Calculations on PbPd$_8$O$_2$(Se$_2$O$_5$)$_7$(SeO$_3$) (P1) with HSE06+D3 yield a largest atomic moment of 0.58 μB and a magnetisation of 0.02 T.

Calculations on Sr8Ca15CrSb16 (Cm) with HSEsol yield a largest atomic moment of 3.84 μB and a magnetisation of 0.03 T.

Calculations on Y6Bi17MoO36 (P1) with DFT (r2SCAN) (remark: the magnetic order is undecided) yield a largest atomic moment of 1.62 μB, a magnetisation of 0.03 T and a lead of parallel spins over the best other order of 0.0 meV per magnetic atom.

With OFR2, we obtain for MnRu3 (P63/mmc) a largest atomic moment of 2.06 μB, a magnetisation of 0.20 T, a size of the spin polarisation at Fermi level of 25 % and a lead of parallel spins over the best other order of 8 meV per magnetic atom.

Calculations on PrFeCo$_4$ (P$\bar{6}$m2) with DFT (r2SCAN) (remark: 4f moments left out) yield a largest atomic moment of 2.91 μB, a magnetisation of 1.20 T, a size of the spin polarisation at Fermi level of 54 % and a lead of parallel spins over the best other order of 73 meV per magnetic atom.

Calculations on Mn$_{13}$Ga$_4$Ge$_2$Sb$_2$O$_{28}$ (C2/m) with r²SCAN+U (remark: the magnetic order is undecided) yield a largest atomic moment of 4.32 μB, a magnetisation of 0.10 T and a lead of parallel spins over the best other order of -45 meV per magnetic atom.

With DFT (r2SCAN), we obtain for Ti$_7$Ta$_8$VC$_{16}$ (P$\bar{1}$) (remark: the magnetic order is undecided) a largest atomic moment of 0.63 μB, a magnetisation of 0.00 T, a size of the spin polarisation at Fermi level of 0.00 % and a lead of parallel spins over the best other order of -3 meV per magnetic atom.

Calculations on Ne$_{63}$Tl (Fm$\bar{3}$m) with DFT (r2SCAN) (remark: the magnetic order is undecided) yield a largest atomic moment of 0.35 μB, a magnetisation of 0.01 T and a size of the spin polarisation at Fermi level of 100 %.

With DFT (r2SCAN), we obtain for FeCoPt2 (P4/mmm) a largest atomic moment of 3.28 μB, a magnetisation of 1.28 T and a size of the spin polarisation at Fermi level of 56 %.

With r²SCAN+U, we obtain for Na$_2$MnCr$_2$O$_6$ (Cmcm) (remark: the magnetic order is undecided) a largest atomic moment of 2.68 μB, a magnetisation of 0.00 T and a lead of parallel spins over the best other order of -16 meV per magnetic atom.

With r²SCAN+rVV10, we obtain for AgW$_7$Se$_{16}$ (Cm) (remark: the magnetic order is undecided) a largest atomic moment of 0.30 μB, a magnetisation of 0.01 T, a size of the spin polarisation at Fermi level of 9 % and a lead of parallel spins over the best other order of 0.0 meV per magnetic atom.

Calculations on YCo$_2$In (Pmma) with DFT (r2SCAN) (remark: the magnetic order is undecided) yield a largest atomic moment of 1.92 μB, a magnetisation of 0.00 T, a size of the spin polarisation at Fermi level of 0.00 % and a lead of parallel spins over the best other order of -2 meV per magnetic atom.

Calculations on K$_4$P$_3$ (Cmcm) with DFT (r2SCAN) yield a largest atomic moment of 0.12 μB, a magnetisation of 0.00 T and a lead of parallel spins over the best other order of -35 meV per magnetic atom.

Calculations on Ca$_{24}$Co$_5$AlO$_{36}$ (P$\bar{3}$) with r²SCAN+U (remark: the magnetic order is undecided) yield a largest atomic moment of 1.09 μB, a magnetisation of 0.09 T, a size of the spin polarisation at Fermi level of 97 % and a lead of parallel spins over the best other order of 1 meV per magnetic atom.

With DFT (r2SCAN), we obtain for Nd$_2$Fe$_{15}$Co$_2$ (R$\bar{3}$m) (remark: 4f moments left out) a largest atomic moment of 2.86 μB, a magnetisation of 1.84 T, a size of the spin polarisation at Fermi level of 53 % and a lead of parallel spins over the best other order of 141 meV per magnetic atom.

Calculations on MnGa$_2$F$_6$ (C2/c) with r²SCAN+U yield a largest atomic moment of 4.26 μB, a magnetisation of 0.00 T and a lead of parallel spins over the best other order of -1 meV per magnetic atom.

Calculations on WCu$_{63}$ (Fm$\bar{3}$m) with DFT (r2SCAN) yield a largest atomic moment of 0.52 μB, a magnetisation of 0.02 T, a size of the spin polarisation at Fermi level of 15 % and a lead of parallel spins over the best other order of 20 meV per magnetic atom.

Calculations on CoO2 (Pnnm) with r²SCAN+U yield a largest atomic moment of 0.36 μB, a magnetisation of 0.47 T, a size of the spin polarisation at Fermi level of 100 % and a lead of parallel spins over the best other order of 25 meV per magnetic atom.

With r²SCANh, we obtain for BaGaN (C2/m) a largest atomic moment of 0.22 μB and a magnetisation of 0.00 T.

Calculations on V5Sb4 (I4/m) with DFT (r2SCAN) yield a largest atomic moment of 1.86 μB, a magnetisation of 0.36 T and a size of the spin polarisation at Fermi level of 17 %.

With r²SCAN+U, we obtain for Ba2CuO3 (Immm) a largest atomic moment of 0.50 μB and a magnetisation of 0.00 T.

Calculations on Fe$_4$Pt$_5$ (I4/mmm) with DFT (r2SCAN) (remark: the magnetic order is undecided) yield a largest atomic moment of 3.34 μB, a magnetisation of 1.36 T, a size of the spin polarisation at Fermi level of 52 % and a lead of parallel spins over the best other order of 2 meV per magnetic atom.

Calculations on KNaGdNbO5 (P4/nmm) with DFT (r2SCAN) (remark: the magnetic order is undecided) yield a largest atomic moment of 6.90 μB, a magnetisation of 0.62 T and a lead of parallel spins over the best other order of 0.0 meV per magnetic atom.

With DFT (r2SCAN), we obtain for Ba$_4$Y$_2$Cu$_6$NiO$_{15}$ (Cmmm) a largest atomic moment of 0.71 μB, a magnetisation of 0.00 T, a size of the spin polarisation at Fermi level of 0.00 % and a lead of parallel spins over the best other order of -32 meV per magnetic atom.